First-principles data

crystal	space group	system	method	theoretical VBM–CBM gap [eV]
PtN2	Pa-3	+0.8% biaxial strain in the (001) plane	DFT-PBEsol	1.5
tin tantalum oxide SnTaO3	C2	-	DFT-PBEsol	0.0